Calculations on C_O in rock-salt magnesia (N↑ − N↓ equivalent to 1 μB at q = +3 and 2 μB at q = +2, higher-lying local minimum at q = +3) with DD-r2SCAN (remark: it has rearranged away from the named sites; one charge is never the lowest (negative U); one vibration describes it poorly; such barriers missed their lab check, and real ones can be far lower) yield a Marcus capture barrier (electron capture at charge +3) of 1.86 eV, a classical capture barrier from the configuration-coordinate curves (hole capture at charge +2) of 0.01 eV and a Marcus capture barrier (hole capture at charge +2) of 0.00 eV.

Calculations on the As_Ga-Va_Ga associate in cubic gallium(III) arsenide (N↑ − N↓ equivalent to 1 μB at q = 0 and 0 μB at q = -1) with HISS (remark: the carrier changes its orbital on the way; such barriers missed their lab check, and real ones can be far lower) yield a Marcus capture barrier (electron capture at charge 0) of 0.75 eV and a Marcus capture barrier (hole capture at charge -1) of 0.04 eV.

With HISS, we obtain for Re_Ga in β-gallia in C2/m, #12 (Ga site, CN = 6 (O), d_avg = 2.00 Å, M = 1 μB (q = +3), 2 μB (q = +2)) (remark: the carrier changes its orbital on the way; such barriers missed their lab check, and real ones can be far lower) a Marcus capture barrier (electron capture at charge +3) of 1.83 eV.

With DD-r2SCAN, we obtain for a vacancy of O next to a vacancy of Zr in HfZrO4 in Pc (on the O site with 1 Hf + 2 Zr neighbours at a mean 2.11 Å, net spin 1 μB at charge -1 and 0 μB at charge -2) (remark: one charge is never the lowest (negative U); the carrier changes its orbital on the way; the host also self-traps holes; such barriers missed their lab check, and real ones can be far lower) a Marcus capture barrier (hole capture at charge -2) of 0.02 eV.